N2S3O2 (space group C2/c), at 4 gigapascals by HSE06+D3(BJ) → computed energy band gap 2.01 eV
Sc2Fe3Ir (space group R-3m) by PBEsol → net spin moment 0.78 μ_B/atom
HgBeS2 (space group P-4m2) by PET-MAD-S 1.6+D3(BJ) (machine-learned potential) → atomic volume 19.2 Å^3/atom
AgPdHf2 (space group P4/mmm) by OFR2 (remark: doubtful) → D(E) averaged from about 0.2 eV below to about 0.2 eV above EF 1.018 states/eV per atom, avg. Fermi velocity vF 3.436 10⁵ m/s
SnMg2GeN4 (space group I-4) by r²SCAN → computed smallest direct gap 2.225 eV
NaK3SiCN4 (space group Cm) by PET-OMat-S (machine-learned potential) → frequency of the highest optical mode at Γ in the computed cell 1949 cm⁻¹
Hg3Cd3Se5Te (space group P3m1), under biaxial strain of -1.5% in the (10-10) plane by N12 → atomic volume 29.5 Å^3/atom
Mg2CoSn (space group P63/mmc), -2% uniaxial strain along [11-20] by PBEsol → lowest Γ-point phonon frequency excluding acoustic modes (imaginary reported as negative) 82.38 cm⁻¹
PdBaTe (space group P-6m2) by AM05+SOC → D(E) averaged from about 0.2 eV below to about 0.2 eV above EF 0.151 states/eV per atom, avg. Fermi velocity vF 2.428 10⁵ m/s
GaScO3 (space group Pcca) by MACE-MPA-0+D3(BJ) (machine-learned potential) → shear modulus (VRH average) 60.66 GPa, VRH-averaged elastic modulus E 155.1 GPa, VRH Poisson's ratio 0.279, speed of sound (longitudinal, polycrystalline) 6.553 km s⁻¹, transverse wave speed cT in a polycrystalline solid 3.630 km s⁻¹, Debye temperature from elastic constants 529.8 K
NiMn2Cr (space group Fm-3m), +3.6% equibiaxial strain in (001), other strain components zero by PBEsol+SOC (remark: doubtful) → D(E) averaged from about 0.2 eV below to about 0.2 eV above EF 1.168 states/eV per atom, highest spin moment of any atom 2.722 Bohr magnetons, magnitude of the largest atomic orbital magnetic moment 0.044 Bohr magnetons
CdZn3Se4 (space group P3m1) by PBEsol → atomic volume 23.7 Å^3/atom